{"formula": "a-HfO2 (6.7 OH/nm²)", "case": "reaction O-H* + Hf(NMe2)4 → O-Hf(NMe2)3* + HNMe2 (Hf(NMe2)4 = tetrakis(dimethylamido)hafnium) at a full inhibitor layer of pinacolborane (bound by HBpin + H* → BC6H12O2* + H2; 3.3 per nm²), 1.19 nm² cell", "xc": "rev-vdW-DF2//r2SCAN+rVV10", "remark": "not checked against measurements; from a constrained structure, not a true saddle; one patch of a glass that a learned potential made", "transition-state energy (relative to the separated reactants) [eV]": 6.27, "activation barrier (from the adsorbed state) [eV]": 6.87, "shift of the transition-state energy by the inhibitor (inhibited less uninhibited surface, each at its best site) [eV]": 7.93}